Simulation summary

DFT-HSE06 gives a nickel-for-silicon substitution in zinc-blende Si0.5Ge0.5 in F-43m (an ordered alloy, in its lowest form at each charge) (remark: the same atoms are lower as another defect; the spin is unsure; it may have changed its form; a charge isn't stable at this strain; not checked against measurements) a (+1/0) charge transition level above the VBM at -1% strain under uniaxial stress along [110], most favorable defect orientation of -0.043 eV.